Within optB88-vdW, Zr2V3IrGa2 in Imm2 (remark: doubtful: it includes the strain energy of another functional's geometry) is found to have an energy of mixing ΔE_mix (reference states: Zr5IrGa2 and V5IrGa2, both in space group I4/mmm) of 135.4 meV per atom.